First-principles data

rev-vdW-DF2 run on bare θ-TaN(0001), ending in Ta, ordered monolayer of the phosphonic acid C12H27O3P (R-PO(OH)2 → RPO3H* + ½ H2, R = dodecyl), 3.36 molecules per nm², 1 per cell (remark: this kind of calculation missed its lab check; a packing that reacted further is lower, so the layer may not last) finished: molecular layer thickness, taken as the vertical distance from the uncoated surface's top atom to the layer's top atom, H not counted = 12.5 Å
DFT (r2SCAN) run on H diffusion along the Σ13 (31-40)[0001] symmetric tilt grain boundary in hcp Ru (remark: this method missed its lab check) finished: Q ∥ [0001] (incl. any defect formation) = 0.21 eV, Q ∥ [57̄20] (incl. any defect formation) = 0.76 eV, activation energy difference relative to bulk diffusion, along the easiest direction = -0.31 eV, Q_gb − Q_v + E_seg (minimum over directions, E_seg < 0 for segregation) = -0.53 eV
PW6B95-D3(BJ)//ωB97X-D3(BJ) run on GaF₂I···SiH₂FI product complex formed by gas-phase ligand exchange between GaF₃ and SiH₂I₂, singlet (remark: not checked against measurements) finished: H(298 K) − ΣH(free reactants, 298 K) = -159.8 kJ mol⁻¹
ωB97M-V//r²SCAN+rVV10 run on octafluorocyclobutane adsorbed on hydroxylated monoclinic HfO2(001), with 7.6 bridging OH per nm², coverage 0.95 per nm², intact (remark: not checked against measurements) finished: E_ads (negative for stable adsorption) = -0.50 eV